Calculated properties

Calculations on C1 Fe2 Si1 Th1 [Cmcm] with DFT-r2SCAN yield a partial DOS of Th 6d states at EF per eV and Th atom of 0.11, a partial DOS of Th 5f states at EF per eV and Th atom of 0.053, a partial DOS of Fe 3d states at EF per eV and Fe atom of 0.20, a partial DOS of Si 3p states at EF per eV and Si atom of 0.039 and a partial DOS of C 2p states at EF per eV and C atom of 0.050.

Calculations on Fe4 Hf1 Pt1 [F-43m] with DFT-r2SCAN yield a density of states at the Fermi energy including spin-orbit interaction of 0.90 per eV per atom and a cohesive energy per atom with spin-orbit coupling (SOC) of 5.23 eV atom⁻¹.